Calculated properties

Mg6SSe2Te3 (Pm, No. 6), (100)-plane biaxial strain: +1.2%
functional: PBEsol
remark: without LO-TO splitting
top optical phonon: 322 cm-1

BeCs4Sb2 (R-3m, No. 166)
functional: HSE06
calculated smallest direct gap: 1.799 eV

SrHf2Pt2 (I4/mmm)
functional: PET-OMat-S (machine-learned potential)
lowest optical phonon at the zone centre (negative if imaginary): 98.28 cm⁻¹

RuPt (Pmma)
functional: PBEsol
calculated band gap: 0.00 eV

AlCaSr2 (P4mm, No. 99)
functional: MACE-MPA-0 (machine-learned potential)
lowest optical phonon at the zone centre (negative if imaginary): 61.19 cm⁻¹

Cu4IrNb (F-43m, No. 216)
functional: MACE-MPA-0 (machine-learned potential)
longitudinal speed of sound in a polycrystal: 5.505 km/s
transverse speed of sound in a polycrystal: 2.780 km/s
elastic Debye temperature: 396.0 K

AuAgICl (Cm, No. 8)
functional: PBEsol
mean distance from the Ag site to its 6 nearest neighbours: 2.996 Å

CdCu2GeS2Se2 (Fmm2, No. 42)
functional: PBEsol
remark: without LO-TO splitting
top optical phonon: 333 cm-1

Zn2GeSiSb2As2 (C2)
functional: r2SCAN
density: 5.206 g/cm³
mean distance to the nearest neighbour: 2.476 Å
lattice constant a: 8.288 Å
lattice constant b: 11.58 Å
lattice constant c: 5.843 Å
β of the conventional cell: 134.7 °

GeNb2SiSb2 (P-4m2)
functional: PET-OMat-S (machine-learned potential)
shear modulus (Hill average): 75.93 GPa
Young's modulus (Hill average): 188.7 GPa
elastic constant C11: 182.9 GPa
elastic constant C12: 91.09 GPa
elastic constant C13: 82.31 GPa
elastic constant C33: 225.8 GPa

Al2CuNi (Cm, No. 8)
functional: HSE06
density of states within about 0.2 eV of the Fermi level: 0.181 states/eV per atom
mean Fermi velocity: 10.50 10⁵ m/s

Z-phase CrTaN
functional: LDA
volume: 10.7 Å³/atom

Al2MgSi2 (P-3m1, No. 164)
functional: PBEsol
volume: 18.8 Å³/atom

MnSr2O3 (Immm, No. 71)
functional: r2SCAN
density of states within about 0.2 eV of the Fermi level: 0.105 states/eV per atom
spin polarisation near the Fermi level: 5.21 %
largest spin moment on one atom: 3.218 μB

Ga3AgAs2Se2 (P-4m2, No. 115), (110)-plane biaxial strain: -1.2%
functional: PET-MAD-S 1.6+D3(BJ) (machine-learned potential)
volume: 23.2 Å³/atom

MoSi2-type PdTi2
functional: LDA
density of states within about 0.2 eV of the Fermi level: 0.606 states/eV per atom
mean Fermi velocity: 4.192 10⁵ m/s

NaAgGe2H6 (Pm)
functional: PET-OMat-S (machine-learned potential)
volume: 15.2 Å³/atom

AgRbSiF6 (P312, No. 149)
functional: HSE06
calculated band gap: 5.39 eV

BaSiS3 (C2/m, No. 12)
functional: PBEsol
remark: doubtful
hole mass (harmonic mean over directions): 1.144 m_e

RhTa5 (P4/mmm, No. 123), (001)-plane biaxial strain: -1%
functional: r2SCAN
strain normal to the (001) plane: 1.210 %

CdAuNi2 (P4/mmm, No. 123), [100] axis strained uniaxially by +1%
functional: HSE06
density of states within about 0.2 eV of the Fermi level: 0.331 states/eV per atom
mean Fermi velocity: 6.984 10⁵ m/s
energy relative to the unstrained cell: 0.321 meV/atom
uniaxial stress, positive in tension: 0.590 GPa

Ba4Po3Te (Pm-3m, No. 221)
functional: optPBE-vdW
calculated band gap: 1.58 eV

D019 SnFe3, [1-100] axis strained uniaxially by +1%
functional: HSE06
calculated band gap: 0.00 eV

Mg3Zn2O5 (C2/m), +1.5% biaxial strain in the (010) plane
functional: HSE06
calculated band gap: 4.19 eV